Calculated properties

DFT-r2SCAN predicts that BiScMoO6 (#163) has a Vzz at the O nucleus of 3.78 ×10²¹ V/m², an electric field gradient asymmetry η at the oxygen nucleus of 0.07, an absolute value of the nuclear quadrupole coupling constant of oxygen of 2.34 MHz and a highest ν_NQR(O) of 0.701 MHz.